| crystal | space group | functional | refractive index at long wavelengths | electronic permittivity | refractive index at 589 nm | birefringence at long wavelengths | birefringence at 589 nm | onset of direct absorption at 1 per μm [eV] |
|---|---|---|---|---|---|---|---|---|
| MnCo3O8 | P6_3mc | r²SCAN+U shifted to the HSE06 gap | 2.88 | 8.28 | 3.24 | 0.146 | 0.184 | 2.51 |